First-principles data

formula & case & theory & remark & result \\
\hline
reaction Ti(CH3CH(CH3)O)4* → Ti(CH3CH(CH2)O)(CH3CH(CH3)O)3* + H* on Si/Ti-terminated C54-TiSi2(131) (axes a < b < c) & - & harmonic transition-state theory on optB88-vdW//rev-vdW-DF2 & the same calculation in rev-vdW-DF2 missed its lab check on barriers & log10 of the forward rate constant in s⁻¹ at 200 °C -2.0; log10 of the forward rate constant in s⁻¹ at 300 °C 0.4; log10 of the forward rate constant in s⁻¹ at 400 °C 2.2; log10 of the reverse rate coefficient in s⁻¹ per surface site at 300 °C, for unit coverages of the reacting species 3.4; log10 γ at 300 °C, γ = reaction probability per gas-surface collision 0.0 \\
heavily doped Si (Fd-3m) with Mg substituting for 1.56% of the host atoms (7.7×10²⁰ cm⁻³) & non-SOC calculation, ordered array of neutral impurities, host at its undoped r2SCAN lattice constants & LAK on r2SCAN geometries & not checked against measurements; its carriers are neither clearly free nor bound; the valence band edge is ill-defined & calculated average majority-spin in-gap impurity band energy relative to the VBM 0.05 eV; calculated onset of the in-gap majority-spin impurity band (VBM set to zero) -0.09 eV; calculated upper edge of the majority-spin impurity band in the gap, measured from the valence band maximum 0.24 eV; in-gap impurity band filling (majority spin) 99 %; Mg site-projected character of the majority-spin impurity band (IB) within the bandgap 4 %; in-gap IB weight on the NN atoms of Mg (majority spin, ↑) 28 % \\